Calculated properties

Crystal  Symmetry  System  Theory  Result
SiC  C2/m  ε_[100] = -1.2%, uniaxial  HSE06  frequency of the lowest Γ-point optical mode (negative values denote imaginary frequencies) 228.2 cm⁻¹
Sc-Pd-Cd-Zn compound ScPdCdZn  F-43m  -  HSE06  frequency of the lowest Γ-point optical mode (negative values denote imaginary frequencies) 78.38 cm⁻¹
MgLa2Y  P4mm  +0.8% biaxial strain in the (001) plane  SOGGA  frequency of the lowest Γ-point optical mode (negative values denote imaginary frequencies) 67.10 cm⁻¹
calcium copper arsenide (CaCu2As2)  P-3m1  fixed CaMn2As2 cell  r2SCAN  frequency of the lowest Γ-point optical mode (negative values denote imaginary frequencies) 36.17 cm⁻¹
ZrNbMoCu  F-43m  -  MACE-MPA-0 (machine-learned potential)  frequency of the lowest Γ-point optical mode (negative values denote imaginary frequencies) 133.6 cm⁻¹
barium lanthanum niobium oxide (Ba2LaNbO6)  C2/m  ε_[010] = +1%, uniaxial  r2SCAN  frequency of the lowest Γ-point optical mode (negative values denote imaginary frequencies) 53.34 cm⁻¹; direction-averaged optical dielectric constant 4.483; long-wavelength refractive index n∞ averaged over polarisation directions 2.117
HgCd3S2Se2  R3m  -  r2SCAN  frequency of the lowest Γ-point optical mode (negative values denote imaginary frequencies) 21.00 cm⁻¹
ordered In0.8Al0.2Sb  I-4m2  -  PET-OMAD-S (machine-learned potential)  frequency of the lowest Γ-point optical mode (negative values denote imaginary frequencies) 36.16 cm⁻¹
AlBr2I  P-1  pressurized to 2 GPa  PET-OMat-S+D3(BJ) (machine-learned potential)  frequency of the lowest Γ-point optical mode (negative values denote imaginary frequencies) 46.41 cm⁻¹
RbScO2  P63/mmc  -  HSE06  frequency of the lowest Γ-point optical mode (negative values denote imaginary frequencies) 67.70 cm⁻¹
ilmenite-type CaSnO3  -  ε_[11-20] = -2%, uniaxial  MACE-MPA-0 (machine-learned potential)  frequency of the lowest Γ-point optical mode (negative values denote imaginary frequencies) 143.0 cm⁻¹
B5N2P2As  I-4m2  ε_[001] = -1%, uniaxial  PBEsol  frequency of the lowest Γ-point optical mode (negative values denote imaginary frequencies) 168.6 cm⁻¹